Task: estimate the DFT-HSE06 result for Al5 As2 N3 (space group R3m, No. 160) (keeping the Ga₅N₃As₂ lattice).
Answer: computed electronic band gap 0.00 eV